Computed values

[r2SCAN] WFe3N4 (Pm-3m): energy of formation = -0.08 eV/atom
[r2SCAN] K2SiN2 (Ibam): volume = 16.5 Å³/atom
[r2SCAN+U] VAlLa2O6 (P21/c): volume = 11.5 Å³/atom
[r2SCAN+rVV10] LiTaSe3 (Pnma), no spin: density = 5.76 g/cm³, cohesive energy = 4.58 eV/atom